According to PBEsol, CaVPt2Sn [I-4m2] has an elastic tensor component C33 of 214.8 GPa, an elastic tensor component C44 of 28.96 GPa, an isotropic Poisson ratio (VRH) of 0.384, a longitudinal sound speed in the polycrystalline material of 4.079 km s⁻¹, a polycrystalline shear wave velocity of 1.769 km s⁻¹ and a θ_D from the mean sound velocity of 220.6 K.
At the PBEsol level, OsIn3 [P42/mnm] shows an elastic tensor component C33 of 138.7 GPa, an elastic tensor component C44 of 72.33 GPa, an isotropic Poisson ratio (VRH) of 0.265, a longitudinal sound speed in the polycrystalline material of 4.317 km s⁻¹, a polycrystalline shear wave velocity of 2.441 km s⁻¹ and a θ_D from the mean sound velocity of 287.0 K.
At the PBEsol level, CrRh4 [I4/mmm] shows an elastic tensor component C33 of 465.3 GPa, an elastic tensor component C44 of 192.5 GPa, an isotropic Poisson ratio (VRH) of 0.263, a longitudinal sound speed in the polycrystalline material of 6.569 km s⁻¹, a polycrystalline shear wave velocity of 3.728 km s⁻¹ and a θ_D from the mean sound velocity of 523.7 K.
At the PBEsol level, HfTaAu [P4/nmm] shows an elastic tensor component C33 of 261.5 GPa, an elastic tensor component C44 of 82.39 GPa, a ħω_p (directional average) of 4.520 eV, a Drude ħω_p (ab-plane component) of 4.984 eV, a c-axis unscreened plasma energy of 3.408 eV and a mean ρ_0 × λ over crystal directions of 10.56 10⁻¹⁶ Ω m².